First-principles data

compound & case & functional & remark & ΔE$_{B}$(O 1s, initial state) with respect to the pristine-film O average [eV] & initial-state chemical shift of the O 1s XPS binding energy from the same atom's defect-free value [eV] \\
\hline
low-density a-InGaZnO$_{4}$ model with ρ = 4.75 g·cm⁻³ & O atom (bonded to 2 In and 2 Zn; 2.77 Å from the defect) at an O vacancy holding two H (charge 0; as two H on metals; the missing O was bonded to 2 In, 1 Ga and 1 Zn; nearest metals Zn at 2.0 Å, Ga at 2.4 Å, In at 2.5 Å, In at 2.5 Å and Ga at 3.3 Å) & r2SCAN & not checked against measurements; a learned potential made the glass; with the core hole its sign may differ & -0.45 & 0.07 \\